Simulation summary

[r2SCAN ΔSCF on r2SCAN+rVV10 geometries] a-InGaZnO4 functionalized with OH at 6.9 groups/nm², In atom (bonded to 2 O of the surface) of intact adsorbed InCp, coverage 0.86 per nm² (remark: not checked against measurements; one small patch, and a learned potential made the glass; the surface is metastable, as it has a lower form; partly dissociated, with a bond stretched by over 18%): core-level In 3d5/2 binding-energy shift (relative to In bonded to 5 C in gaseous InCp) = -1.11 eV, initial-state part of the In 3d5/2 shift (relative to In bonded to 5 C in gaseous InCp) = -0.04 eV, final-state (screening) part of the In 3d5/2 shift (relative to In bonded to 5 C in gaseous InCp) = -1.07 eV